gas-to-solid reaction forming one TiSi$_{2}$(s) from TiBr$_{4}$(g) and 4 SiH$_{3}$N(CH$_{3}$)$_{2}$(g), with 4 CH$_{3}$NCH$_{2}$(g), 2 SiBr$_{2}$(g) and 8 H$_{2}$(g) as by-products
functional: optB88-vdW//rev-vdW-DF2
remark: this method missed its lab check, putting depositions too far uphill
reaction energy without zero-point or thermal corrections: 8.81 eV
free energy change of the reaction at 200 °C, 1 bar of each gas: 2.34 eV
free energy change of the reaction at 300 °C, 1 bar of each gas: 1.20 eV
free energy change of the reaction at 400 °C, 1 bar of each gas: 0.05 eV

reaction 3 RhF6(g) + 17/2 SiH3N(CH3)2(g) → Rh3Si4(s) + 9/2 SiF4(g) + 17/2 HN(CH3)2(g) + 17/2 H2(g)
functional: rev-vdW-DF2
remark: this method missed its lab check, putting depositions too far uphill
reaction energy without zero-point or thermal corrections: -48.40 eV
free energy change of the reaction at 200 °C, 1 bar of each gas: -53.27 eV
free energy change of the reaction at 300 °C, 1 bar of each gas: -54.34 eV
free energy change of the reaction at 400 °C, 1 bar of each gas: -55.40 eV

Ru(CH$_{2}$CHCHCH$_{2}$)(CO)$_{3}$ (g) + 4 O$_{2}$ (g) = Ru (s) + 4 CO$_{2}$ (g) + 3 CO (g) + 3 H$_{2}$ (g)
functional: RPBE//rev-vdW-DF2
remark: this method missed its lab check, putting depositions too far uphill
reaction energy without zero-point or thermal corrections: -13.44 eV
free energy change of the reaction at 200 °C, 1 bar of each gas: -16.99 eV
free energy change of the reaction at 300 °C, 1 bar of each gas: -17.61 eV
free energy change of the reaction at 400 °C, 1 bar of each gas: -18.23 eV

reaction Co(Me-amd)2(g) + Si2H6(g) → CoSi2(s) + 2 CH3NC(CH3)NCH2(g) + 4 H2(g), Me-amd: N,N'-dimethylacetamidinate
functional: rev-vdW-DF2
remark: this method missed its lab check, putting depositions too far uphill
reaction energy without zero-point or thermal corrections: -0.27 eV
free energy change of the reaction at 200 °C, 1 bar of each gas: -2.80 eV
free energy change of the reaction at 300 °C, 1 bar of each gas: -3.24 eV
free energy change of the reaction at 400 °C, 1 bar of each gas: -3.68 eV

reaction Al3Sc(s) + AlH3(N(CH3)3)(g) → Al4C3(s) + ScN(s) + 6 H2(g)
functional: r2SCAN+rVV10//rev-vdW-DF2
remark: this method missed its lab check, putting depositions too far uphill
reaction energy without zero-point or thermal corrections: -2.58 eV
free energy change of the reaction at 200 °C, 1 bar of each gas: -6.18 eV
free energy change of the reaction at 300 °C, 1 bar of each gas: -6.71 eV
free energy change of the reaction at 400 °C, 1 bar of each gas: -7.25 eV

reaction 1/2 [IrCl3]2(g) + 1/2 Si2H6(g) → IrSi(s) + 3 HCl(g)
functional: r2SCAN+rVV10//rev-vdW-DF2
remark: this method missed its lab check, putting depositions too far uphill
reaction energy without zero-point or thermal corrections: -3.70 eV
free energy change of the reaction at 200 °C, 1 bar of each gas: -4.90 eV
free energy change of the reaction at 300 °C, 1 bar of each gas: -5.14 eV
free energy change of the reaction at 400 °C, 1 bar of each gas: -5.37 eV

the reaction 3 TiSi(s) + Si3H8(g) → 3 TiSi2(s) + 4 H2(g)
functional: RPBE//rev-vdW-DF2
remark: not checked against measurements
reaction energy without zero-point or thermal corrections: -0.43 eV
free energy change of the reaction at 200 °C, 1 bar of each gas: -1.94 eV
free energy change of the reaction at 300 °C, 1 bar of each gas: -2.22 eV
free energy change of the reaction at 400 °C, 1 bar of each gas: -2.50 eV

reaction 5 Ni(EtCp)2(g) + 3 AlI3(g) → Ni5Al3(s) + 10 cyclo[C(CHCH3)CHCHCHCH](g) + 5 H2(g) + 9/2 I2(g)
functional: optB88-vdW//rev-vdW-DF2
remark: this method missed its lab check, putting depositions too far uphill
reaction energy without zero-point or thermal corrections: 10.96 eV
free energy change of the reaction at 200 °C, 1 bar of each gas: 1.90 eV
free energy change of the reaction at 300 °C, 1 bar of each gas: 0.32 eV
free energy change of the reaction at 400 °C, 1 bar of each gas: -1.26 eV

the reaction 16 TiAl(s) + Al(CH3)3(g) → 17/2 TiAl2(s) + 9/2 TiH2(s) + 3 TiC(s)
functional: rev-vdW-DF2
remark: this method missed its lab check, putting depositions too far uphill
reaction energy without zero-point or thermal corrections: -9.67 eV
free energy change of the reaction at 200 °C, 1 bar of each gas: -8.26 eV
free energy change of the reaction at 300 °C, 1 bar of each gas: -7.85 eV
free energy change of the reaction at 400 °C, 1 bar of each gas: -7.46 eV

reaction MoOF4(g) + 7/4 chd(g) → Mo(s) + 5/3 C6H6(g) + 1/2 CO2(g) + 4 HF(g), chd: 1,3-cyclohexadiene
functional: optB88-vdW//rev-vdW-DF2
remark: this method missed its lab check, putting depositions too far uphill
reaction energy without zero-point or thermal corrections: 1.67 eV
free energy change of the reaction at 200 °C, 1 bar of each gas: -0.58 eV
free energy change of the reaction at 300 °C, 1 bar of each gas: -1.02 eV
free energy change of the reaction at 400 °C, 1 bar of each gas: -1.46 eV

reaction Ir(cod)Cp(g) + 5/4 CH3CH2OH(g) → Ir(s) + 13/8 cod(g) + 5/4 CH3CHO(g), cod: 1,5-cyclooctadiene
functional: r2SCAN+rVV10//rev-vdW-DF2
remark: this method missed its lab check, putting depositions too far uphill
reaction energy without zero-point or thermal corrections: 0.20 eV
free energy change of the reaction at 200 °C, 1 bar of each gas: -0.48 eV
free energy change of the reaction at 300 °C, 1 bar of each gas: -0.61 eV
free energy change of the reaction at 400 °C, 1 bar of each gas: -0.74 eV

the reaction RhCp(CO)2(g) + 5 (CH3)2NNH2(g) → Rh(s) + 5 CH3NCH2(g) + 5 HCN(g) + 2 CO(g) + 15/2 H2(g)
functional: optB88-vdW//rev-vdW-DF2
remark: this method missed its lab check, putting depositions too far uphill
reaction energy without zero-point or thermal corrections: 9.13 eV
free energy change of the reaction at 200 °C, 1 bar of each gas: -2.59 eV
free energy change of the reaction at 300 °C, 1 bar of each gas: -4.55 eV
free energy change of the reaction at 400 °C, 1 bar of each gas: -6.52 eV